First-principles data

When interstitial C in monoclinic HfO2 (space group P21/c) (net spin 1 μB at charge -3 and 0 μB at charge -4, in a metastable form at charge -4) is calculated with r2SCAN (remark: one charge is never the lowest (negative U); the same atoms are lower as another defect; the host also self-traps holes; such energies were too low in their lab check), the photon energy of vertical emission on hole capture at charge -4, if radiative is 2.25 eV. When substitutional Sc (ScSi) in diamond cubic elemental silicon (space group Fd3̄m) (M_tot = 0 μ_B at q = +1, M_tot = 1 μ_B at q = 0, metastable state at q = 0) is calculated with r2SCAN (remark: it has rearranged away from the named sites; such energies were too low in their lab check), the vertical transition energy for radiative electron capture, initial charge state +1 is 0.48 eV, the vertical excitation energy from the defect level to the CBM, initial charge state 0 is 0.65 eV, the photon energy of vertical emission on hole capture at charge 0, if radiative is 0.12 eV and the vertical valence-band-to-defect transition energy, initial charge +1 is 0.29 eV. We ran HISS on Sb on N's site in wurtzite GaN (space group P63mc) (net spin 2 μB at charge +2 and 1 μB at charge +1) (remark: the spin is unsure; such values missed their lab check) and found that its vertical transition energy for radiative electron capture, initial charge state +2 is 2.70 eV, its vertical excitation energy from the defect level to the CBM, initial charge state +1 is 3.81 eV, its photon energy of vertical emission on hole capture at charge +1, if radiative is 0.25 eV and its vertical valence-band-to-defect transition energy, initial charge +2 is 1.35 eV. We ran HSE06 on an Au interstitial (Auᵢ) in alpha-aluminium oxide (space group R3̄c) (M_tot = 0 μ_B at q = +5, M_tot = 1 μ_B at q = +4) (remark: the same atoms are lower as another defect; one charge is never the lowest (negative U); an unsure charge correction; such energies were too low in their lab check) and found that its vertical transition energy for radiative electron capture, initial charge state +5 is 6.34 eV and its vertical valence-band-to-defect transition energy, initial charge +5 is 1.78 eV. We ran DD-r2SCAN on a Mn atom occupying a Zn lattice site (MnZn) in wurtzite zinc monoxide (M_tot = 4 μ_B at q = +1, M_tot = 5 μ_B at q = 0) (remark: such values missed their lab check) and found that its vertical transition energy for radiative electron capture, initial charge state +1 is 0.71 eV, its vertical excitation energy from the defect level to the CBM, initial charge state 0 is 3.08 eV, its photon energy of vertical emission on hole capture at charge 0, if radiative is 0.27 eV and its vertical valence-band-to-defect transition energy, initial charge +1 is 2.64 eV. When a S atom occupying a C lattice site (SC) in 4H-carborundum (space group P6₃mc) (at a hexagonal (h) C lattice site, total spin moment 1 μB in the +1 charge state and 0 μB in the 0 charge state) is calculated with DD-r2SCAN (remark: such values missed their lab check), the vertical transition energy for radiative electron capture, initial charge state +1 is 0.14 eV, the vertical excitation energy from the defect level to the CBM, initial charge state 0 is 1.16 eV, the photon energy of vertical emission on hole capture at charge 0, if radiative is 2.34 eV and the vertical valence-band-to-defect transition energy, initial charge +1 is 3.36 eV. We ran HISS on a Zr atom occupying an Al lattice site (ZrAl) in wurtzite aluminium nitride (M_tot = 1 μ_B at q = 0, M_tot = 2 μ_B at q = -1) (remark: such values missed their lab check) and found that its vertical transition energy for radiative electron capture, initial charge state 0 is 0.06 eV, its vertical excitation energy from the defect level to the CBM, initial charge state -1 is 1.58 eV, its photon energy of vertical emission on hole capture at charge -1, if radiative is 5.03 eV and its vertical valence-band-to-defect transition energy, initial charge 0 is 6.56 eV. We ran DD-r2SCAN on a C atom occupying an O lattice site (CO) in alpha-quartz silicon(IV) oxide (space group P3₂21) (M_tot = 1 μ_B at q = +1, M_tot = 2 μ_B at q = 0, metastable state at q = +1) (remark: one charge is never the lowest (negative U); such values missed their lab check) and found that its vertical transition energy for radiative electron capture, initial charge state +1 is 6.34 eV, its vertical excitation energy from the defect level to the CBM, initial charge state 0 is 8.94 eV, its photon energy of vertical emission on hole capture at charge 0, if radiative is 1.64 eV and its vertical valence-band-to-defect transition energy, initial charge +1 is 4.24 eV. We ran HSE06 on Mg on Si's site next to a vacancy of N in β-Si3N4 (space group P63/m) (on the N site with 3 Si neighbours at a mean 1.73 Å, net spin 0 μB at charge +1 and 1 μB at charge 0) (remark: one charge is never the lowest (negative U); such energies were too low in their lab check) and found that its vertical transition energy for radiative electron capture, initial charge state +1 is 1.94 eV and its vertical valence-band-to-defect transition energy, initial charge +1 is 3.83 eV.